First-principles data

- SrPb2Cl6 (P31m, trigonal), wavelength: 1550: crystal optics for second-harmonic generation (r²SCAN+rVV10's bands, shifted to HSE06's gap) walk-off angle ρ for the best phase-matched direction at 1550 nm 2.6 deg, birefringence (λ = 1550 nm) 0.098, shortest phase-matched second-harmonic wavelength 422 nm